At the WC level, Te at the As position (site 2 of 4) in In$_5$AlP$_2$As$_4$ (Pm, No. 6) (substituted fraction x = 1/8) shows a calculated energy separation between the highest filled and lowest empty states of 0.000 eV.
According to revTPSS, a neutral Sn-on-Ge antisite (site 2 of 4) in SnSiGe2 (P1) (32-atom cell) has a calculated energy separation between the highest filled and lowest empty states of 0.025 eV.
At the optB88-vdW level, Ta at the W position in ordered W$_{0.5}$Mo$_{0.5}$O$_3$ (P4cc, No. 103) (substituted fraction x = 1/4) (remark: doubtful: the moment doesn't fit the electron count, so bands are partly filled on this k-mesh) shows a calculated energy separation between the highest filled and lowest empty states of 0.000 eV.
At the HSE03 level, a neutral Sn vacancy defect (site 2 of 2) in Sn$_3$Se$_2$Te (Immm, No. 71) (supercell size: 30 atoms) shows a calculated energy separation between the highest filled and lowest empty states of 0.000 eV.
According to HSEsol, a neutral Zn vacancy defect in ZnSiN$_2$ (R3m, No. 160) (supercell size: 28 atoms) has a calculated energy separation between the highest filled and lowest empty states of 1.127 eV, a total spin moment per cell of 1.999 μB and a largest atomic spin magnetic moment of 0.402 μB.
According to optB88-vdW, TiZrS4 (P-3m1) has a calculated energy separation between the highest filled and lowest empty states of 0.172 eV.
According to GGA-PBE, ordered InAs$_{0.25}$Sb$_{0.75}$ (P$\bar{4}$m2, No. 115) has a calculated energy separation between the highest filled and lowest empty states of 0.000 eV.
According to PBE+D4, RbAu (Pm$\bar{3}$m, No. 221) has a calculated energy separation between the highest filled and lowest empty states of 0.025 eV.
According to PBE+D3, Au at the Zn position in ZnGeN$_2$ (R3m, No. 160) (substituted fraction x = 1/7) has a calculated energy separation between the highest filled and lowest empty states of 0.000 eV.
At the DFT-LDA level, a neutral F interstitial in Janus SnSSe (P3m1) (27-atom cell) shows a calculated energy separation between the highest filled and lowest empty states of 0.000 eV.
At the PBE+D3(BJ) level, Bi substituting for Mo in WMoSe4 (P-1) (1 in 4) shows a calculated energy separation between the highest filled and lowest empty states of 0.000 eV.
According to PW91, C at the N position (site 8 of 8) in Sn$_3$Ge$_2$SiN$_8$ (Pm, No. 6) (x_C = 6.25%) has a calculated energy separation between the highest filled and lowest empty states of 0.349 eV.
At the r²SCAN level, Br at the Se position in ordered InSe$_{0.25}$S$_{0.75}$ (Pm, No. 6) (substituted fraction x = 1/4) shows a calculated energy separation between the highest filled and lowest empty states of 0.000 eV.
At the HSE03 level, CdHgSSe (Pmm2, No. 25) shows a calculated energy separation between the highest filled and lowest empty states of 0.590 eV.
According to GGA-PBEsol, Sn at the Ga position (site 1 of 2) in InGa$_2$AlAs$_4$ (P3m1, No. 156) (x_Sn = 12.5%) has a calculated energy separation between the highest filled and lowest empty states of 0.000 eV.
At the GGA-PBE level, In3Ga5Sb8 (Pm) shows a calculated energy separation between the highest filled and lowest empty states of 0.000 eV.